DFT results

Formula	Symmetry	System	Functional	Remark	Cell spin magnetic moment [μ_B]	Highest spin moment of any atom [μ_B]
HfTi3O8	P2/m	Cl substituting for O (site 3 of 4), 6.25% Cl	revPBE	-	1	0.348
InAlN2	P3m1	neutral Al vacancy (site 1 of 2), 32-atom cell	DFT-PBEsol	doubtful: the moment doesn't fit the electron count, so bands are partly filled on this k-mesh	2.139	0.392